Simulation summary

* KLiSi10O21 in P2/c, element: Si: an NMR calculation (GIPAW in r²SCAN-L) maximum ²⁹Si NMR span Ω 126 ppm